First-principles data

1. Ag2GeSTe2 (Cmc21), (100) facet, 19.5 Å slab: LDA ionization potential 5.1 eV
2. zinc telluride (Pmmn), (010) facet, 19.8 Å slab: HSEsol ionization potential 5.6 eV [measured: ZnTe (cubic): ionisation energy 5.76 eV (298 K, photoelectric threshold)]
3. MgHg3Te4 (R3m), (11-20) surface, 6.9 Å film: PBEsol ionization potential 5.1 eV
4. Cu2SiS3, slab cut parallel to the (010) plane, with a thickness of about 11 Å, orientation given in the ordered crystal's own axes: rev-vdW-DF2 ionization potential 4.8 eV
5. ScTiTaO6 (P42nm), (100) facet, 9.4 Å slab: r²SCAN ionization potential 8.0 eV
6. FeBi2F8 (C2/m), (100) facet, 9.3 Å slab: HSE06 ionization potential 4.6 eV
7. In3Al2As4Sb (Imm2), (100) surface, 8.5 Å film: PBEsol ionization potential 4.9 eV
8. Pb5STe4 (R-3m), (11-20) surface, 9.0 Å film: rSCAN ionization potential 5.0 eV